Calculations on C7H14O2Cl2 [P1, #1] with r2SCAN+rVV10 yield a shortest H–O bond length of 0.98 angstrom, a shortest C–H bond length of 1.09 angstrom and a shortest C–Cl bond length of 1.82 angstrom.

With r2SCAN+U, we obtain for GaCrNbO6 [P42nm] a shortest Cr–O bond length of 1.89 angstrom, a shortest Ga–O bond length of 1.95 angstrom and a shortest Nb–O bond length of 1.95 angstrom.

With r2SCAN+rVV10, we obtain for C8H15Cl3N2O4 [P21, #4] a shortest H–N bond length of 1.03 angstrom, a shortest C–H bond length of 1.09 angstrom, a shortest C–O bond length of 1.24 angstrom, a shortest C–C bond length of 1.51 angstrom and a shortest C–Cl bond length of 1.78 angstrom.

With r2SCAN+rVV10, we obtain for Ac3GeSe2 [Immm, #71] a shortest Ac–Ge bond length of 3.14 angstrom and a shortest Ac–Se bond length of 3.18 angstrom.

With r2SCAN, we obtain for Sr2(HF)2(HF2)2(PF6)F [P4122, #91] a shortest H–F bond length of 0.98 angstrom, a shortest P–F bond length of 1.61 angstrom and a shortest Sr–F bond length of 2.44 angstrom.

With r2SCAN+U, we obtain for KNaCuP2O7 [P21/c] a shortest P–O bond length of 1.49 angstrom, a shortest Cu–O bond length of 1.94 angstrom, a shortest Na–O bond length of 2.27 angstrom and a shortest K–O bond length of 2.70 angstrom.

Calculations on Y2Pt5Au [Pbam, #55] with r2SCAN yield a shortest Y–Pt bond length of 2.88 angstrom, a shortest Pt–Au bond length of 2.90 angstrom and a shortest Pt–Pt bond length of 2.90 angstrom.

With r2SCAN, we obtain for Sc3Hf2 [C2/c] a shortest Sc–Hf bond length of 3.11 angstrom and a shortest Sc–Sc bond length of 3.13 angstrom.

Calculations on YRhZn3 [P21/m, #11] with r2SCAN yield a shortest Rh–Zn bond length of 2.48 angstrom, a shortest Zn–Zn bond length of 2.56 angstrom and a shortest Y–Rh bond length of 2.88 angstrom.

Calculations on Ca3IrIn3Ge2 [P-62m, #189] with r2SCAN yield a shortest Ir–In bond length of 2.83 angstrom, a shortest In–Ge bond length of 2.84 angstrom and a shortest Ca–Ir bond length of 3.03 angstrom.

With r2SCAN+rVV10, we obtain for C6H7ClO3 [Pnma, #62] a shortest H–O bond length of 0.99 angstrom, a shortest C–H bond length of 1.08 angstrom, a shortest C–O bond length of 1.31 angstrom and a shortest H–Cl bond length of 1.88 angstrom.

Calculations on Ag2CuFeF7 [C2/c, #15] with r2SCAN+U yield a shortest Cu–F bond length of 1.90 angstrom, a shortest Fe–F bond length of 1.91 angstrom and a shortest Ag–F bond length of 2.32 angstrom.

Calculations on Nb2MnRh9 [P4/mmm] with r2SCAN yield a shortest Nb–Rh bond length of 2.69 angstrom, a shortest Mn–Rh bond length of 2.71 angstrom and a shortest Rh–Rh bond length of 2.71 angstrom.

With r2SCAN+rVV10, we obtain for NaGaPaCl6 [P-31c, #163] a shortest Pa–Cl bond length of 2.65 angstrom, a shortest Na–Cl bond length of 2.77 angstrom and a shortest Ga–Cl bond length of 2.97 angstrom.

Calculations on VNi2Pd [I4/mmm, #139] with r2SCAN yield a shortest Ni–Ni bond length of 2.57 angstrom and a shortest V–Pd bond length of 2.57 angstrom.

Calculations on Tl3B3Se10 [P-1, #2] with r2SCAN yield a shortest B–Se bond length of 2.04 angstrom and a shortest Tl–Se bond length of 3.23 angstrom.

Calculations on Y8Ge3TeSe4 [R-3m, #166] with r2SCAN+rVV10 yield a shortest Y–Ge bond length of 2.86 angstrom, a shortest Y–Se bond length of 2.87 angstrom and a shortest Y–Te bond length of 3.00 angstrom.

Calculations on ScGeSe3 [Cmc21, #36] with r2SCAN+rVV10 yield a shortest Ge–Se bond length of 2.47 angstrom and a shortest Sc–Se bond length of 2.66 angstrom.

With r2SCAN, we obtain for CuTa2O6 [Imm2] a shortest Ta–O bond length of 1.92 angstrom and a shortest Cu–O bond length of 1.99 angstrom.

With r2SCAN+rVV10, we obtain for Cs2PoO3 [P321, #150] a shortest Po–O bond length of 1.97 angstrom and a shortest Cs–O bond length of 3.01 angstrom.

Calculations on Rb3V2Cl9 [P63/mmc, #194] with r2SCAN+U+rVV10 yield a shortest V–Cl bond length of 2.30 angstrom and a shortest Rb–Cl bond length of 3.47 angstrom.

Calculations on Ti2CuN [Cmcm, #63] with r2SCAN yield a shortest Ti–N bond length of 2.06 angstrom and a shortest Cu–Cu bond length of 2.45 angstrom.

With r2SCAN, we obtain for Rb3TlCr2O8 [P-3m1, #164] a shortest Cr–O bond length of 1.62 angstrom, a shortest Tl–O bond length of 2.69 angstrom and a shortest Rb–O bond length of 2.73 angstrom.

Calculations on Y2ZnS [Cmcm, #63] with r2SCAN yield a shortest Zn–Zn bond length of 2.64 angstrom and a shortest Y–S bond length of 2.72 angstrom.

With r2SCAN, we obtain for BaSi(PO4)2 [R-3m, #166] a shortest P–O bond length of 1.52 angstrom, a shortest Si–O bond length of 1.75 angstrom and a shortest Ba–O bond length of 2.92 angstrom.

Calculations on Am2I5 [P21/m, #11] with r2SCAN+rVV10 yield a shortest Am–I bond length of 3.12 angstrom.

With r2SCAN, we obtain for HfZr2Al [P4/mmm] a shortest Hf–Zr bond length of 3.08 angstrom and a shortest Zr–Al bond length of 3.08 angstrom.

With r2SCAN, we obtain for Ca3MgSc3Se8 [R-3m, #166] a shortest Sc–Se bond length of 2.73 angstrom, a shortest Mg–Se bond length of 2.76 angstrom and a shortest Ca–Se bond length of 2.90 angstrom.

Calculations on Ba4NpTa3O12 [Im-3m, #229] with r2SCAN yield a shortest Ta–O bond length of 1.98 angstrom, a shortest Np–O bond length of 2.21 angstrom and a shortest Ba–O bond length of 2.96 angstrom.

With r2SCAN, we obtain for Ga3O3N [Pm, #6] a shortest Ga–N bond length of 1.82 angstrom and a shortest Ga–O bond length of 1.84 angstrom.

Calculations on C13H12BrCl2NO5 [P-1, #2] with r2SCAN+rVV10 yield a shortest C–H bond length of 1.08 angstrom, a shortest C–O bond length of 1.21 angstrom, a shortest C–C bond length of 1.33 angstrom, a shortest C–N bond length of 1.37 angstrom, a shortest C–Cl bond length of 1.68 angstrom and a shortest C–Br bond length of 1.86 angstrom.

Calculations on Rh2ZnSn2 [P4/mbm] with r2SCAN yield a shortest Rh–Sn bond length of 2.65 angstrom and a shortest Rh–Zn bond length of 2.66 angstrom.